Zn₂Ag₄Mg₂Ba₃ (space group P3̄m1, No. 164) by DFT (r2SCAN) -> σ_abs/V for a small spherical nanoparticle in water at λ = 400–700 nm 32 μm²/μm³, σ_abs/V for a small spherical nanoparticle in water at λ = 700–1350 nm 5.2 μm²/μm³
CuPt₂Fe (space group I4/mmm, No. 139) by DFT (r2SCAN) -> σ_abs/V for a small spherical nanoparticle in water at λ = 400–700 nm 11 μm²/μm³, σ_abs/V for a small spherical nanoparticle in water at λ = 700–1350 nm 4.4 μm²/μm³
Bi₃Sn₃Ca₂ (space group P6̄2m, No. 189) by r²SCAN+rVV10 -> σ_abs/V for a small spherical nanoparticle in water at λ = 400–700 nm 7.9 μm²/μm³, σ_abs/V for a small spherical nanoparticle in water at λ = 700–1350 nm 3.0 μm²/μm³
ScFe4P12 (space group Im-3) by DFT (r2SCAN) -> σ_abs/V for a small spherical nanoparticle in water at λ = 400–700 nm 6.3 μm²/μm³, σ_abs/V for a small spherical nanoparticle in water at λ = 700–1350 nm 2.2 μm²/μm³
Pt₃CaSi (space group I4mm, No. 107) by DFT (r2SCAN) -> σ_abs/V for a small spherical nanoparticle in water at λ = 400–700 nm 16 μm²/μm³, σ_abs/V for a small spherical nanoparticle in water at λ = 700–1350 nm 3.3 μm²/μm³
Ni₂ZrY (space group Amm2, No. 38) by DFT (r2SCAN) -> σ_abs/V for a small spherical nanoparticle in water at λ = 400–700 nm 15 μm²/μm³, σ_abs/V for a small spherical nanoparticle in water at λ = 700–1350 nm 5.3 μm²/μm³
IrRhFe₂ (space group P4/mmm, No. 123) by DFT (r2SCAN) -> σ_abs/V for a small spherical nanoparticle in water at λ = 400–700 nm 7.2 μm²/μm³, σ_abs/V for a small spherical nanoparticle in water at λ = 700–1350 nm 2.5 μm²/μm³
Ag3Zn2 (space group Immm) by DFT (r2SCAN) -> σ_abs/V for a small spherical nanoparticle in water at λ = 400–700 nm 22 μm²/μm³, σ_abs/V for a small spherical nanoparticle in water at λ = 700–1350 nm 0.89 μm²/μm³
Al₇AuSr₂ (space group P4̄m2, No. 115) by DFT (r2SCAN) -> σ_abs/V for a small spherical nanoparticle in water at λ = 400–700 nm 11 μm²/μm³, σ_abs/V for a small spherical nanoparticle in water at λ = 700–1350 nm 5.0 μm²/μm³
ZnPt₂MgSr (space group I4̄m2, No. 119) by DFT (r2SCAN) -> σ_abs/V for a small spherical nanoparticle in water at λ = 400–700 nm 18 μm²/μm³, σ_abs/V for a small spherical nanoparticle in water at λ = 700–1350 nm 7.9 μm²/μm³
SnNi₈Sc₃ (space group R3m, No. 160) by DFT (r2SCAN) -> σ_abs/V for a small spherical nanoparticle in water at λ = 400–700 nm 15 μm²/μm³, σ_abs/V for a small spherical nanoparticle in water at λ = 700–1350 nm 4.0 μm²/μm³
SnIn₃ (space group P4/mmm, No. 123) by DFT (r2SCAN) -> σ_abs/V for a small spherical nanoparticle in water at λ = 400–700 nm 4.2 μm²/μm³, σ_abs/V for a small spherical nanoparticle in water at λ = 700–1350 nm 1.2 μm²/μm³
Sc4Rh3Ir (space group I4/mmm) by DFT (r2SCAN) -> σ_abs/V for a small spherical nanoparticle in water at λ = 400–700 nm 23 μm²/μm³, σ_abs/V for a small spherical nanoparticle in water at λ = 700–1350 nm 4.8 μm²/μm³
fcc gold by DFT (r2SCAN) -> σ_abs/V for a small spherical nanoparticle in water at λ = 400–700 nm 33 μm²/μm³, σ_abs/V for a small spherical nanoparticle in water at λ = 700–1350 nm 0.59 μm²/μm³
YIr4Zn8 (space group I4/mmm) by DFT (r2SCAN) -> σ_abs/V for a small spherical nanoparticle in water at λ = 400–700 nm 22 μm²/μm³, σ_abs/V for a small spherical nanoparticle in water at λ = 700–1350 nm 6.2 μm²/μm³
Ag₂CaSbS₄ (space group I4̄m2, No. 119) by DFT (r2SCAN) -> σ_abs/V for a small spherical nanoparticle in water at λ = 400–700 nm 15 μm²/μm³, σ_abs/V for a small spherical nanoparticle in water at λ = 700–1350 nm 8.6 μm²/μm³
CdPt₂Ca₂ (space group Immm, No. 71) by DFT (r2SCAN) -> σ_abs/V for a small spherical nanoparticle in water at λ = 400–700 nm 21 μm²/μm³, σ_abs/V for a small spherical nanoparticle in water at λ = 700–1350 nm 10 μm²/μm³
PtMg₂Ge₂ (space group C2/m, No. 12) by DFT (r2SCAN) -> σ_abs/V for a small spherical nanoparticle in water at λ = 400–700 nm 13 μm²/μm³, σ_abs/V for a small spherical nanoparticle in water at λ = 700–1350 nm 7.1 μm²/μm³
Al₉Sc₂Y (space group P4/mmm, No. 123) by DFT (r2SCAN) -> σ_abs/V for a small spherical nanoparticle in water at λ = 400–700 nm 9.5 μm²/μm³, σ_abs/V for a small spherical nanoparticle in water at λ = 700–1350 nm 5.2 μm²/μm³
C15 ytterbium dialuminide by DFT (r2SCAN) -> σ_abs/V for a small spherical nanoparticle in water at λ = 400–700 nm 13 μm²/μm³, σ_abs/V for a small spherical nanoparticle in water at λ = 700–1350 nm 5.3 μm²/μm³
AlPt₅ (space group Cmmm, No. 65) by DFT (r2SCAN) -> σ_abs/V for a small spherical nanoparticle in water at λ = 400–700 nm 13 μm²/μm³, σ_abs/V for a small spherical nanoparticle in water at λ = 700–1350 nm 3.4 μm²/μm³
InPd₁₄Y (space group P4/mmm, No. 123) by DFT (r2SCAN) -> σ_abs/V for a small spherical nanoparticle in water at λ = 400–700 nm 19 μm²/μm³, σ_abs/V for a small spherical nanoparticle in water at λ = 700–1350 nm 4.2 μm²/μm³
Zn₉Ru₂Y₃ (space group Immm, No. 71) by DFT (r2SCAN) -> σ_abs/V for a small spherical nanoparticle in water at λ = 400–700 nm 21 μm²/μm³, σ_abs/V for a small spherical nanoparticle in water at λ = 700–1350 nm 4.4 μm²/μm³
AgPtPd₆ (space group P4/mmm, No. 123) by DFT (r2SCAN) -> σ_abs/V for a small spherical nanoparticle in water at λ = 400–700 nm 16 μm²/μm³, σ_abs/V for a small spherical nanoparticle in water at λ = 700–1350 nm 3.0 μm²/μm³